At the hybrid DFT (HSE06) level, V_O with added N near the a-SiO<sub>2</sub>/a-InGaZnO<sub>4</sub> interface (depth in a-InGaZnO<sub>4</sub> = 3.3 Å, relative to interface 1) (remark: one site in one model) shows a net spin moment of the cell at charge -1 of 0.00 μ_B, a d(N–Ga), shortest bond of the N atom, q = -1 of 1.87 angstrom and a Q(N) from IAO analysis, charge state -1 of -1.30 e. At the r²SCAN+rVV10 level, Cl2 adsorbed on bare Rh(111) (coverage 1.01 per nm², reacted: split into 2 × Cl (on Rh), 1 Cl-Cl bond opened) (remark: this method missed its lab check) shows an energy of reactive adsorption from the gas phase, negative for exothermic adsorption of -4.85 eV. According to DFT (r2SCAN), a nearest-neighbor Ga<sub>Al</sub>–V<sub>O</sub> pair in alpha-aluminum oxide (space group No. 167) (charge +2, atom: Al with 5 O at 1.78 to 1.93 Å, 2.2 Å from the defect) has a net Bader charge on Al in the ground state of 2.49 e and a Δq<sub>Bader</sub>(Al) relative to the pristine bulk of -0.03 e. At the transition-state theory on optB88-vdW//r²SCAN+rVV10 level, MoCl5 adsorbed on a full inhibitor layer of benzotriazole (bound by benzotriazole + NH2* → C6H4N3* + NH3; 3.4 per nm²) on amorphous Si<sub>3</sub>N<sub>4</sub>, surface groups: 4.3 NH<sub>2</sub>/nm² + 4.3 NH/nm² (1.16 nm² supercell) (remark: not checked against measurements; one patch of a glass that a learned potential made; the slab has a lower form; with estimated vibrations) shows an Arrhenius activation energy for molecular desorption (400 °C) of 0.78 eV, a log10(k<sub>des</sub>/s⁻¹) for molecular desorption at 250 °C of 9.0, a log10(k<sub>des</sub>/s⁻¹) for molecular desorption at 400 °C of 10.7 and a log10(k<sub>des</sub>/s⁻¹) for molecular desorption at 550 °C of 11.8. At the r²SCAN+rVV10 level, a free-standing Hf<sub>0.5</sub>Zr<sub>0.5</sub>O<sub>2</sub> slab (parent phase: polar orthorhombic Pca21, orientation: (010), cation layers: 4) (spontaneous polarization along c, Hf and Zr on alternating atomic planes, 2:1 F-for-O exchange, 2 O replaced per 27 Å² of each surface) (remark: not checked against measurements; it may have no barrier to the lower form; only metastable) shows a ⟨q<sub>Bader</sub>⟩ of cations in cation layer 1 (numbered from the higher-E<sub>vac</sub> side) of 2.72 e, a ⟨q<sub>Bader</sub>⟩ of cations in cation layer 2 (numbered from the higher-E<sub>vac</sub> side) of 2.67 e, a ⟨q<sub>Bader</sub>⟩ of cations in cation layer 3 (numbered from the higher-E<sub>vac</sub> side) of 2.68 e and a ⟨q<sub>Bader</sub>⟩ of cations in cation layer 4 (numbered from the higher-E<sub>vac</sub> side) of 2.76 e. At the r²SCAN + spin-orbit coupling + Boltzmann transport with a constant relaxation time level, MoAl<sub>12</sub> (space group No. 204) (r2SCAN-optimized geometry) (remark: the same calculation in r2SCAN missed its lab check on Hall coefficients for a constant mean free path) shows an initial slope dρ_H/dB of the ordinary Hall resistivity at 295 K (negative if electron-like) of -5.29 ×10⁻¹⁰ m³/C. According to a mean-field microkinetic model on RPBE//rev-vdW-DF2 (worse than guessing on published processes), the Cp2MoH2/purge/CH<sub>3</sub>OH/purge sequence for thermal ALD of Mo on Mo(110) (doses: 10 Pa for 2 s then 100 Pa for 10 s, with 5 s purges) (remark: this model missed its lab check; the model has no sink for the precursor's carbon, so any that stays limits growth; no growth of Mo, with solid C favoured; that may be false, as this functional puts deposition too far uphill) has a net number of Mo atoms deposited per unit area per cycle at 100 °C of 0.00 atoms/nm², a net number of Mo atoms deposited per unit area per cycle at 200 °C of 0.00 atoms/nm², a net number of Mo atoms deposited per unit area per cycle at 300 °C of 0.00 atoms/nm² and a net number of Mo atoms deposited per unit area per cycle at 400 °C of 0.00 atoms/nm². According to hybrid DFT (HSE06), interstitial H near the interface of nitrided SiO2 on 4H-SiC(11-20) (5.5 Å inside a-SiO<sub>2</sub> from interface 1, coordinated by 1 O (q = +1) or 1 Si (q = -1)) (remark: one site in one model; a metastable level; its depth differs with its charge; this method missed its lab check; includes rebonding) has a configuration coordinate displacement ΔQ for the +1/0 transition of 3.5 amu^½ Å.